First-principles data

MgZnO2 (space group #115)
functional: PET-OMat-S (machine-learned potential)
bulk modulus: 120 GPa

SnSiC2 (space group I-42d), Pb substituting for Sn, 1 in 8
functional: AM05
remark: doubtful: it includes the strain energy of another functional's geometry
ΔE_sub: 1.46 eV